Ca3OsO6 (P21/c)
functional: r2SCAN shifted to the HSE06 gap
coefficient of direct absorption for 589 nm light: 11 per μm

triclinic Cl₄In₂LiNa (P1, triclinic)
functional: r2SCAN+rVV10 shifted to the HSE06 gap
coefficient of direct absorption for 589 nm light: 3.7 per μm

rhombohedral F₃SeSr₃ (R3̄, rhombohedral)
functional: r2SCAN shifted to the HSE06 gap
coefficient of direct absorption for 589 nm light: 13 per μm

orthorhombic Sr₃C₃H₂ (Cmcm, orthorhombic)
functional: r2SCAN shifted to the HSE06 gap
coefficient of direct absorption for 589 nm light: 2.7 per μm

triclinic CrO₂₄P₆Ti₅ (P1, triclinic)
functional: r2SCAN+U shifted to the HSE06 gap
coefficient of direct absorption for 589 nm light: 9.8 per μm

MgSe2 (R-3m)
functional: r2SCAN shifted to the HSE06 gap
coefficient of direct absorption for 589 nm light: 13 per μm
ideal solar cell efficiency for a 0.5 μm thick absorber with direct absorption only: 20.7 %

monoclinic Cl₂PtS₂ (C2/m, monoclinic)
functional: r2SCAN+rVV10 shifted to the HSE06 gap
coefficient of direct absorption for 589 nm light: 20 per μm

trigonal BaO₆PoRu (P312, trigonal)
functional: r2SCAN shifted to the HSE06 gap
coefficient of direct absorption for 589 nm light: 56 per μm

C23H15NO (P-1)
functional: r2SCAN+rVV10 shifted to the HSE06 gap
coefficient of direct absorption for 589 nm light: 4.7 per μm

monoclinic BaHfS₃ (C2/m, monoclinic)
functional: r2SCAN+rVV10 shifted to the HSE06 gap
coefficient of direct absorption for 589 nm light: 13 per μm

tetragonal CaCoN (P4/mmm, tetragonal)
functional: r2SCAN shifted to the HSE06 gap
coefficient of direct absorption for 589 nm light: 27 per μm

KAg5F8 (P1)
functional: r2SCAN shifted to the HSE06 gap
coefficient of direct absorption for 589 nm light: 30 per μm

monoclinic O₆SrW₂ (C2/m, monoclinic)
functional: r2SCAN+U shifted to the HSE06 gap
coefficient of direct absorption for 589 nm light: 5.7 per μm

monoclinic Cl₈Fe₂HgRb (C2/m, monoclinic)
functional: r2SCAN+U+rVV10 shifted to the HSE06 gap
coefficient of direct absorption for 589 nm light: 7.3 per μm
ideal solar cell efficiency for a 0.5 μm thick absorber with direct absorption only: 15.4 %

orthorhombic MnO₆Pt₃ (Cmmm, orthorhombic)
functional: r2SCAN+U shifted to the HSE06 gap
coefficient of direct absorption for 589 nm light: 8.1 per μm

Cs2HgSeBr6 (I4/mmm)
functional: r2SCAN+rVV10 shifted to the HSE06 gap
coefficient of direct absorption for 589 nm light: 14 per μm

tetragonal BaFe₂O₅Sm (P4/mmm, tetragonal)
functional: r2SCAN+U shifted to the HSE06 gap
remark: 4f levels left out
coefficient of direct absorption for 589 nm light: 28 per μm

C13H6CrO5 (P-1)
functional: r2SCAN+rVV10 shifted to the HSE06 gap
coefficient of direct absorption for 589 nm light: 6.5 per μm

monoclinic Br₄ORbV (C2, monoclinic)
functional: r2SCAN+rVV10 shifted to the HSE06 gap
coefficient of direct absorption for 589 nm light: 4.6 per μm

monoclinic CaMoO₅Si (C2/c, monoclinic)
functional: r2SCAN+U shifted to the HSE06 gap
coefficient of direct absorption for 589 nm light: 9.3 per μm

AgSeCl4 (C2/c)
functional: r2SCAN+rVV10 shifted to the HSE06 gap
coefficient of direct absorption for 589 nm light: 29 per μm

LaCoN3 (C2/m)
functional: r2SCAN shifted to the HSE06 gap
coefficient of direct absorption for 589 nm light: 20 per μm

rhombohedral Bi₆CrO₁₂ (R3̄, rhombohedral)
functional: r2SCAN shifted to the HSE06 gap
coefficient of direct absorption for 589 nm light: 45 per μm

monoclinic Cl₈CsRb₂Zr (P2/m, monoclinic)
functional: r2SCAN+rVV10 shifted to the HSE06 gap
coefficient of direct absorption for 589 nm light: 26 per μm

monoclinic O₅PRe (C2/c, monoclinic)
functional: r2SCAN shifted to the HSE06 gap
coefficient of direct absorption for 589 nm light: 23 per μm

Cr2O5 (P212121)
functional: r2SCAN+U shifted to the HSE06 gap
coefficient of direct absorption for 589 nm light: 22 per μm

orthorhombic AuPoRb (Pmma, orthorhombic)
functional: r2SCAN shifted to the HSE06 gap + spin-orbit coupling
coefficient of direct absorption for 589 nm light: 33 per μm

rhombohedral Ba₄Ir₃O₁₂Pa (R3̄m, rhombohedral)
functional: r2SCAN shifted to the HSE06 gap
coefficient of direct absorption for 589 nm light: 4.2 per μm

monoclinic Li₃NpS₆V₂ (C2/m, monoclinic)
functional: r2SCAN shifted to the HSE06 gap
coefficient of direct absorption for 589 nm light: 11 per μm

monoclinic NiO₁₆P₄V₃ (Pm, monoclinic)
functional: r2SCAN+U shifted to the HSE06 gap
coefficient of direct absorption for 589 nm light: 7.6 per μm

monoclinic AgCl₈H₂Mn (C2/m, monoclinic)
functional: r2SCAN+U+rVV10 shifted to the HSE06 gap
coefficient of direct absorption for 589 nm light: 16 per μm

rhombohedral CrLi₃N₃Sr (R3̄, rhombohedral)
functional: r2SCAN shifted to the HSE06 gap
coefficient of direct absorption for 589 nm light: 24 per μm